At the HSE level, the Au_Si-Cr_i associate in Si (charge 0, spin 3/2, about C3v symmetry, nucleus: Si with 4 Si at 2.36 to 2.42 Å and 1 Cr at 2.75 Å, 2.75 Å from the atom with the most spin, mean of 3 alike) (remark: may be spin-contaminated; sensitive to the k-mesh; the isotropic part lacks core polarization) shows a ²⁹Si isotropic hyperfine coupling constant of 3.20 MHz and an anisotropic HF interaction constant b for ²⁹Si (defined by A∥ = a + 2b) of -1.89 MHz. According to DLPNO-CCSD(T)/CBS//B3LYP-D4 plus ωB97M-V/SMD solvation with no outer waters, the binding of C2H7NO to [Au(C2H8NO)(OH)(H2O)2]³⁺ in water to give [Au(C2H7NO)2(H2O)]³⁺ and 2 H2O (ligand, in any protonation state: ethanolamine) (remark: the same calculation in ωB97M-V/SMD missed its lab check; the method's mean absolute error on like measurements is 9.5 log units; a structure keeps a stray imaginary mode) has a log K for binding at 25 °C of 22.2. According to HISS + one-dimensional multiphonon theory with HSE06 coupling, Sc on Si's site in 3C-SiC (space group F-43m) (net spin 1 μB at charge 0 and 0 μB at charge -1) (remark: from an extrapolated curve; near or past the s-wave limit, so it only shows fast capture; such values missed their lab check badly, and real capture can be far faster) has a direct multiphonon-emission cross section for valence-band hole capture at 300 K, q = -1 of 6.2e-14 cm². At the RPBE level, W (space group Pm-3n) (A15 structure, (001)[010] shear, all other stress components relaxed) (remark: the same calculation in r2SCAN missed its lab check) shows a τ_ideal (true shear stress, first peak) of 21.3 GPa. According to GGA-PBEsol, Ti substituting for Al at the Σ5 (210)[001] symmetric tilt grain boundary in CsCl-type NiAl (one solute atom per 0.73 nm²) (remark: not checked against measurements) has a Rice-Wang embrittlement energy per solute atom, signed negative for embrittlers and positive for cohesion enhancers, solute at its lowest-energy site on either fracture surface of 0.43 eV. According to RPBE, O diffusion in bulk fcc Ag (remark: the same calculation in r2SCAN missed its lab check) has a migration energy of the O interstitial of 0.36 eV. According to rev-vdW-DF2, Hhfac adsorbed on Al/Cu-terminated η2-CuAl(001) (axes b < c < a) (Hhfac: hexafluoroacetylacetone (enol)) (remark: this method missed its lab check) has an adsorption energy E_ads (negative = bound) of -2.96 eV and a formation energy referenced to gas-phase H2O, CH4, HF and H2 of 6.79 eV. According to B3LYP-D4/C-PCM with no outer waters, [Sn(NO3)2(H2O)2] dissolved in water (roughly pentagonal pyramidal, singlet, ligand bound by 4 O; ligand, in any protonation state: nitrate) has a d_min(Sn–O_ligand) of 2.309 Å, a longest Sn–O_L distance of 2.787 Å, a d_min(Sn–OH2) of 2.545 Å and a longest Sn–O(aqua) distance of 2.561 Å. At the r2SCAN with semicore states level, an In atom (bonded to 4 O at 2.00 to 2.10 Å) in amorphous mixed oxide of indium, gallium and zinc in the atomic proportions 4:1:1 (defect-free quenched configuration #7) (remark: such values missed their lab check, which had only other elements; a learned potential made the glass) shows a C_Q(¹¹⁵In) of 223 MHz. According to r2SCAN with semicore states, an O atom (bonded to 2 Ga and 1 Zn at 1.80 to 1.96 Å) in amorphous Ga-Zn-O with Ga:Zn = 2:1 (defect-free quenched configuration #7) (remark: such values missed their lab check; a learned potential made the glass) has a nuclear quadrupole coupling constant C_Q of ¹⁷O of 4.23 MHz. At the rev-vdW-DF2 level, Si2Cl6 adsorbed on Co/Si-terminated CoSi(100) precovered with 3.4 CO per nm² (1.17 nm² cell) (remark: this method missed its lab check on clean surfaces) shows an adsorption energy E_ads (negative = bound) of -1.11 eV. At the TASK level, near-interface C_O in an a-SiO2/a-InGaZnO4 stack (6.7 angstroms inside the InGaZnO4 (amorphous) from interface 2) (remark: one site in one model; one charge is only metastable; includes a wider rearrangement of the stack; an unsure charge correction; its depth differs with its charge; the same calculation in HSE06 missed its lab check) shows a thermodynamic transition level ε(+6/+5) relative to the valence band maximum of amorphous InGaZnO4 of 3.84 eV. According to HSE, an O atom (bonded to 1 Ga at 1.96 Å, 1 Hf at 2.02 Å and 2 Zn at 2.11 to 2.14 Å; 5.0 Å from the defect's centre; 0.3 Å into the amorphous InGa3Zn2O8 from the interface) at an O vacancy (charge +2; 1.1 Å into the amorphous HfO2 from the interface) in a stack of amorphous InGa3Zn2O8 with an amorphous HfO2 overlayer (remark: one small model of the interface; includes a wider rearrangement of the stack) has an IAO partial charge on O in the ground state of -0.94 e. At the r2SCAN+rVV10 level, the etch step (*O)Si(OH)3 + H2O(g) + H2O(g) → *OH + H2O(g) + Si(OH)4(g) (H2O breaking the last Si-O back bond, with a second H2O as the proton's relay; once the site has reacted with 2 H2O) on amorphous Si2N2O terminated with 1.7 NH2, 3.4 OH and 3.4 NH groups per nm² (surface Si with pre-reaction bonds to O of 1.62, 1.62, 1.63 and 1.63 Å, of which the 1.62 Å one breaks, lateral cell area 1.18 nm²) (remark: one patch of a glass that a learned potential made; one site of one small amorphous model; the surface is metastable, as it has a lower form) shows a ΔZPE‡ (relative to the adsorbed state) of -0.02 eV, a ΔZPE (separated reactants → TS) of 0.19 eV and a change in zero-point energy on co-adsorption of the two molecules before they react of 0.21 eV. At the r²SCAN level, an In atom (bonded to 6 O; 3.61 Å from the defect) at an O vacancy (charge 0; the missing O was bonded to 2 In and 1 Zn; nearest metals Zn at 1.3 Å, In at 2.1 Å, In at 2.2 Å, Ga at 2.9 Å and Ga at 3.0 Å) in amorphous In-Ga-Zn oxide (In:Ga:Zn = 2:1:3) (remark: not checked against measurements; a learned potential made the glass; with the core hole its sign may differ) shows an initial-state indium 1s core-electron binding energy minus its mean value in the film without defects of 0.27 eV and an initial-state In 1s core-level binding energy shift relative to the same atom in the defect-free structure of 0.02 eV. According to r²SCAN, the Hf_Ga-N_O associate in beta-Ga2O3 (lowest-energy configuration for each charge state) (remark: the pair may not be bound; the supercell may bias an open shell's anisotropy; not checked against measurements) has a lowest eigenvalue of the elastic dipole tensor in charge state +1, with the Fermi level at the VBM (positive for lattice expansion) of 7.4 eV, an intermediate principal component of the defect elastic dipole in charge state +1, Fermi energy at the valence-band maximum, positive for a defect that expands the host of 11.5 eV and a largest principal elastic dipole component, q = +1, Fermi level referenced to and set at the VBM (positive sign for lattice dilation) of 13.6 eV.